First-principles data

Measurements on K (bcc, Im-3m) at ambient pressure find a = 5.34 Å (298 K) and a density of 0.86 g/cm³. Within PBEsol, bcc K (at 2 gigapascals) is found to have a lattice constant a of 4.714 angstrom, a mass per unit volume of 1.240 g/cm³, an average nearest-neighbor distance ⟨d_NN⟩ of 4.082 angstrom, a shortest center-to-vertex distance in the K coordination polyhedron of 4.082 angstrom, a d_max from K to its first coordination shell of 4.082 angstrom and a ΔV/V of -26.23 %. Experiment gives unstrained Cu (Fm-3m) a density of 8940 kg/m³ (annealed). Experiment gives unstrained Cu (fcc, Fm-3m) a = 3.615 Å. Within PBEsol, Cu (uniaxial strain ε = +3% along [111]) is found to have a lattice constant a of 3.582 angstrom, a mass per unit volume of 9.195 g/cm³, an average nearest-neighbor distance ⟨d_NN⟩ of 2.501 angstrom, a shortest center-to-vertex distance in the Cu coordination polyhedron of 2.501 angstrom, a d_max from Cu to its first coordination shell of 2.564 angstrom and an average lateral strain of -0.731 %.